Calculated properties

| Crystal | Space group | Functional | Result |
|---|---|---|---|
| dicobalt germanide | #62 | r2SCAN | cobalt 3d density of states at the Fermi energy per eV per cobalt atom 0.74; germanium 4s density of states at the Fermi energy per eV per germanium atom 0.023; germanium 4p density of states at the Fermi energy per eV per germanium atom 0.14 |
| La2MgGa | Cmcm | r2SCAN | lanthanum 5d density of states at the Fermi energy per eV per lanthanum atom 0.92; lanthanum 4f density of states at the Fermi energy per eV per lanthanum atom 0.10; gallium 4s density of states at the Fermi energy per eV per gallium atom 0.042; gallium 4p density of states at the Fermi energy per eV per gallium atom 0.43 |
| AuCu₂Pd | #139 | r2SCAN | palladium 4d density of states at the Fermi energy per eV per palladium atom 0.19; copper 3d density of states at the Fermi energy per eV per copper atom 0.12; gold 5d density of states at the Fermi energy per eV per gold atom 0.052 |
| YB₂C | #55 | r2SCAN | yttrium 4d density of states at the Fermi energy per eV per yttrium atom 0.42; boron 2p density of states at the Fermi energy per eV per boron atom 0.13; carbon 2p density of states at the Fermi energy per eV per carbon atom 0.077 |
| NiTi₄Sb₂ | #140 | r2SCAN | titanium 3d density of states at the Fermi energy per eV per titanium atom 0.73; nickel 3d density of states at the Fermi energy per eV per nickel atom 0.33; antimony 5s density of states at the Fermi energy per eV per antimony atom 0.005; antimony 5p density of states at the Fermi energy per eV per antimony atom 0.071 |
| AuCu₆Ge₂ | #189 | r2SCAN | copper 3d density of states at the Fermi energy per eV per copper atom 0.092; gold 5d density of states at the Fermi energy per eV per gold atom 0.082; germanium 4s density of states at the Fermi energy per eV per germanium atom 0.085; germanium 4p density of states at the Fermi energy per eV per germanium atom 0.30 |
| NaBa5Pd2 | Immm | r2SCAN | barium 5d density of states at the Fermi energy per eV per barium atom 0.82; palladium 4d density of states at the Fermi energy per eV per palladium atom 0.059 |
| Rh₄Mn₃Sc | #229 | r2SCAN | scandium 3d density of states at the Fermi energy per eV per scandium atom 0.20; manganese 3d density of states at the Fermi energy per eV per manganese atom 0.54; rhodium 4d density of states at the Fermi energy per eV per rhodium atom 0.62 |